| Compound | System | Theory | Remark | log10 of the rate constant (s⁻¹) for reaction from the adsorbed state at 100 °C | log10 of the rate constant (s⁻¹) for reaction from the adsorbed state at 200 °C | log10 of the rate constant (s⁻¹) for reaction from the adsorbed state at 300 °C | log10 of the rate constant (s⁻¹) for reaction from the adsorbed state at 400 °C |
|---|---|---|---|---|---|---|---|
| α-cristobalite SiO2(101) surface with 4.9 single silanol groups/nm² | reaction O-GaMe2* + glycol → O-GaMe(OCH2CH2OH)* + CH4 (co-reactant's ligand exchange; following O-H* + GaMe3 → O-GaMe2* + CH4; the grafted Ga is bonded to one O and one OH of the surface), simulation cell of area 1.63 nm² | transition-state theory on RPBE//r2SCAN+rVV10 | r2SCAN+rVV10 missed its lab check on barriers | -4.0 | -0.6 | 1.6 | 3.2 |